r2SCAN+rVV10 run on AgS (P6_3/mmc, #194) finished: atomic volume = 22 Å³/atom
DFT-HSE06 run on Ag2ZnAlF7 (Imma, #74) finished: computed band gap E_g = 3.9 eV
r2SCAN+U run on ZnNiSi2O6 (C2/c) finished: modulus of rigidity = 63 GPa, elastic modulus (E) = 158 GPa
the Bethe-Salpeter equation (on r2SCAN's bands) run on Au4Sb4P8IF47 (P1, #1) finished: Bethe-Salpeter binding energy E_b of the first singlet exciton = 2.092 eV, splitting between the lowest singlet and the lowest bright exciton = 633 meV, energy difference ΔE between the first non-dark singlet state and the lowest singlet state = 633 meV, total oscillator strength of the first bright excitonic transition = 0.13 per nm³, lowest bright exciton oscillator strength for optimally polarised light = 0.4 per nm³, energy of the lowest singlet exciton relative to the lowest triplet = 292.0 meV
r2SCAN+D3 run on Cd5(SH)S4Cl (Pmn2_1, #31), (0 1 0) surface finished: IE (semilocal DFT) = 7.71 eV, depth of the conduction band minimum below the vacuum level in semilocal DFT = 5.92 eV
DFT-r2SCAN run on Sc5Co4Ni4Si2 (I4_1/a, #88) finished: theoretical density = 6.09 g/cc, ΔE vs. competing phases = 47 meV/atom, cohesive energy (E_coh) = 5.01 eV per atom, electronic density of states at the Fermi level N(E_F) = 0.63 per eV per atom
r2SCAN+rVV10 run on Ba4Sc8Ru3RhSb4 (Cmmm, #65) finished: computed band gap E_g = 0.0 eV
r2SCAN+rVV10 run on Mg5Bi2Te2 (P4_2/nmc, #137), (0 0 1) surface (remark: perhaps lowered by a distortion) finished: surface formation energy = 0.8 J/m^2
r2SCAN+rVV10 run on AlNbCl8 (Immm, #71) finished: atomic volume = 27 Å³/atom
DFT-r2SCAN run on NaAgF2 (R-3m, #166), (10-14) surface finished: VBM depth below vacuum = 5.7 eV
DFT-r2SCAN run on K3BiO3 (P2_13, #198) finished: theoretical density = 4.23 g/cc, ΔE vs. competing phases = 10 meV/atom, cohesive energy (E_coh) = 3.42 eV per atom
DFT-r2SCAN run on Zr3Ta2Si3C (P6_3/mcm, #193) finished: net magnetic moment μ = 0.0 μ_B/atom